Simulation summary

Within HSE06-D3(BJ)//r2SCAN+rVV10 with a ωB97M-V cluster correction, the etch step (*O)3Si(CH3) + CF3(g) → (*O)3Si(CH2•) + CHF3(g) (CF3• taking H) on hydroxylated α-cristobalite SiO$_2$(101) (4.9 OH/nm², single silanols) (periodic slab with a lateral area of 1.63 nm²) (remark: not checked against measurements) is found to have an E$_{ads}$ = E(surface + reactant) − E(surface) − E(reactant) of -0.20 eV, an overall reaction energy (isolated reactants to isolated products) of -0.16 eV, an energy change on forming the adsorbed products from the separated reactants of -0.41 eV and a desorption energy E$_{des}$ of the volatile product of 0.25 eV.